LDA (VWN) run on Al3Ti, film with its surfaces parallel to the (111) planes, about 9 Å thick, with Pt for the outermost Al finished: density of states within about 0.2 eV of the Fermi level = 0.704 states/eV per atom
HSE12s run on Sn2Au3Pd2 (C2/m), (010) face, 3.5 Å film (remark: doubtful: it includes the strain energy of another functional's geometry) finished: surface energy = 0.94 J/m2
EAM (force field) run on Au2Fe7AlZr2 (P21), middle pair finished: interaction energy of the pair (negative for attraction) = 0.023 eV
mTASK run on LaPbO2Cl (P21/m), (001) surface, 15.8 Å film finished: electron affinity = 0.46 eV
rVV10 run on P2S3 (Pmn21), sheet, 4 layers finished: cleavage energy = 0.28 J/m2
PET-OMat-S (machine-learned potential) run on A15 PtNb3 (Pm-3n), Ca replacing Pt, 1 in 8 finished: substitution energy = 5.05 eV
AM05 run on LaSF (Pnma), O replacing F, 1 in 8 finished: net spin moment of the cell = 0.999 μB, largest spin moment on one atom = 0.314 μB
LDA run on Ga2InBAs4 (Cm), (010) face, 9.8 Å film (remark: doubtful: it includes the strain energy of another functional's geometry) finished: surface energy = 0.63 J/m2
HISS+SOC run on HgGa2Po4 (I-42m), (101) surface, 16.5 Å film finished: calculated smallest direct gap = 0.413 eV
r2SCAN run on GaAlBi2 (R3m), neutral Ga vacancy, 28-atom cell finished: density of states within about 0.4 eV of the Fermi level = 0.310 states/eV per atom
HSE06 run on AlCu4Co2 (Cm) finished: density of states within about 0.4 eV of the Fermi level = 0.281 states/eV per atom, spin polarisation near the Fermi level = -12.86 %, largest spin moment on one atom = 2.122 μB
rMS-RPBEl run on Ba2LaTaO6 (R-3), P substituting for O, 1 in 18 finished: net spin moment of the cell = 1 μB, largest spin moment on one atom = 0.322 μB
HSE06 run on Mg2ZnN2 (I4/mmm), (110) surface, 6.6 Å film finished: electron affinity = 3.05 eV
r2SCAN run on NiCo6Ir (P-6m2), neutral Co vacancy defect (site 2 of 2), 24-atom cell finished: density of states within about 0.4 eV of the Fermi level = 0.838 states/eV per atom, spin polarisation near the Fermi level = -59.30 %, net spin moment of the cell = 35.57 μB, largest spin moment on one atom = 1.996 μB
r2SCAN+rVV10 run on SnSiGe2 (Pm), neutral antisite Ge on the Sn sublattice (next to 3 Ge and 1 Sn), 32-atom cell, from the pure elements finished: defect formation energy = -0.11 eV
HSE06 run on Bi2CoTi4 (I4/mcm), (101) face, 4.4 Å film finished: ionization energy = 4.30 eV
PBEsol run on Ti3InN (R-3m), Nb substituting for Ti, 1 in 21 finished: lattice constant a = 5.911 Å, lattice constant c = 7.186 Å, mean distance from the doped site to its 2 nearest neighbours = 2.201 Å, change in volume per atom = 0.472 %
LDA run on PdZn3 (I4/mmm), (100) surface, 5.5 Å film finished: density of states within about 0.2 eV of the Fermi level = 0.368 states/eV per atom
BEEF-vdW run on NaLaNiWO6 (P21/m) finished: calculated widest gap near the Fermi level = 1.226 eV, calculated gap between filled and empty levels = 1.226 eV
HSE06 run on In2Si2O7 (Fd-3m), Te replacing Si, 1 in 8 finished: calculated widest gap near the Fermi level = 2.304 eV, calculated gap between filled and empty levels = 2.304 eV
MACE-MPA-0 (machine-learned potential) run on AlGaCuHf (Pmmm), neutral antisite Cu on the Ga sublattice, 32-atom cell, from the pure elements finished: defect formation energy = 0.64 eV
PBEsol run on AlCoCr2Y2 (C2/m) (remark: doubtful: the cell and its end members may not have kept one structure) finished: energy of mixing from Y2Cr3Al and Y2Co3Al in the R-3m structure = 6.805 meV/atom
PBEsol run on SrZrCu10 (Pmmm), neutral Cu vacancy (site 4 of 5), 24-atom cell, from the pure elements finished: defect formation energy = 0.92 eV
PET-OMat-S (machine-learned potential) run on Co2TaB4 (Immm) finished: volume = 8.5 Å³/atom